Computed values

r2SCAN meta-GGA predicts that GeMo2N4 [Fdd2] has a mean atomic volume of 11 Å3/atom. r2SCAN+rVV10 predicts that Sc2TaS5 [P2/c] has a crystallographic density Dx of 4.34 g/cm3, an energy relative to competing phases of 29 meV per atom, a cohesion energy of 5.83 eV/atom and an electronic density of states at the Fermi level N(EF) of 0.15 per eV per atom.